Compound & Symmetry & Method & Unscreened free-electron (Drude) plasma energy [eV] & Lowest of the three principal unscreened plasma energies [eV] & Lowest plasmon energy ħω_pl [eV] & Q$_{LSP}$ (−ε′/ε″) at 633 nm & Solar absorptivity of the opaque material [%] & Visible transmittance T$_{vis}$ at a film thickness of 10 nm [%] \\
\hline
Au2ZnAl & C2/m & r²SCAN & 7.92 & 7.59 & 15.28 & 0.64 & 23 & 15 \\